First-principles data

With r²SCAN molecular dynamics, we obtain for the recoil ejection of F from the surface of amorphous Al₂O₃ bearing OH, reconstructed and then loaded with 0.9 HF per square nanometre (kick along the outward normal to the F atom, which has 1 F-Al bond to the surface and lies 0.72 Å below the highest atom, 1.11 nm² cell at 0 K, one trajectory after a recoil of 8.697 eV) (remark: a learned potential made the glass) a kinetic energy of the fluorine atom's motion normal to the surface at 5.89 fs into the trajectory of 7.34 eV, a kinetic energy of the fluorine atom's motion normal to the surface at 12.51 fs into the trajectory of 5.48 eV, a kinetic energy of the fluorine atom's motion normal to the surface at 18.81 fs into the trajectory of 4.20 eV, a kinetic energy of the fluorine atom's motion normal to the surface at 27.42 fs into the trajectory of 3.04 eV, a kinetic energy of the fluorine atom's motion normal to the surface at 37.92 fs into the trajectory of 2.26 eV and a kinetic energy of the fluorine atom's motion normal to the surface at 48.42 fs into the trajectory of 1.85 eV.